Calculated properties

Crystal & Space group & Theory & Result \\
\hline
PdCoSi$_2$ & Pmc2$_1$ & PET-OMat-S (machine-learned potential) & G$_H$ 79.34 GPa; Young's modulus E in the Hill approximation 205.3 GPa; ω$_{max}$(Γ) of the simulation cell 405.0 1/cm; Poisson's ratio (Voigt–Reuss–Hill average) 0.294; polycrystalline longitudinal sound velocity 6.269 km s⁻¹; shear sound speed (polycrystalline) 3.385 km s⁻¹ \\
Nb2AsP & Cm & GGA-PBE & mean Nb–neighbor distance (6 nearest neighbors) 2.591 Å \\